Q: What does MACE-MPA-0 (machine-learned potential) give for TiTaRu2 in P4/mmm, No. 123?
A: The elastic constant C44 is 66.96 GPa, the Poisson's ratio (Hill average) is 0.380, the longitudinal speed of sound in a polycrystal is 5.068 km/s, the transverse speed of sound in a polycrystal is 2.231 km/s and the elastic Debye temperature is 303.0 K.

Task: estimate the PET-OMAD-S (machine-learned potential) result for Rb2PdC2 in P-3m1, No. 164.
Answer: elastic constant C44 4.85 GPa and Poisson's ratio (Hill average) 0.317

Task: estimate the SevenNet-0 (machine-learned potential) result for PtCuAl3 in P3m1, No. 156.
Answer: elastic constant C44 21.23 GPa, Poisson's ratio (Hill average) 0.398, longitudinal speed of sound in a polycrystal 4.747 km/s, transverse speed of sound in a polycrystal 1.952 km/s and elastic Debye temperature 262.6 K

Q: What does PET-OMAD-S (machine-learned potential) give for KAuTe in P63/mmc?
A: The elastic constant C44 is 10.16 GPa, the Poisson's ratio (Hill average) is 0.281, the longitudinal speed of sound in a polycrystal is 2.783 km/s, the transverse speed of sound in a polycrystal is 1.536 km/s and the elastic Debye temperature is 162.6 K.